Simulation summary

reaction Al(CH3CH(CH2)CH3)2* → Al(CH3CH(CH2)CH3)* + CH3CH(CH2)CH3* on Al/Cu-terminated θ-CuAl2(101); optB88-vdW//rev-vdW-DF2 (remark: the same calculation in rev-vdW-DF2 missed its lab check); activation barrier from the adsorbed reactant 0.59 eV